DFT results

Task: estimate the HSE06 result for Br8CdMn2Pb [No. 10].
Answer: calculated E_g (direct) 3.54 eV and calculated energy gap including spin-orbit interaction 3.31 eV

Q: What does HSE06 give for Bi2O5Sr2 [No. 46]?
A: The calculated E_g (direct) is 2.82 eV, the calculated energy gap including spin-orbit interaction is 2.14 eV and the calculated minimum direct band gap with spin-orbit coupling is 2.15 eV.

Q: What does HSE06 give for CsSbF4 [Pbam]?
A: The calculated E_g (direct) is 5.84 eV, the calculated energy gap including spin-orbit interaction is 5.79 eV and the calculated minimum direct band gap with spin-orbit coupling is 5.79 eV.

Q: What does r²SCAN+rVV10 give for C10H14MnN4O8 [No. 2]?
A: The calculated E_g (direct) is 0.97 eV.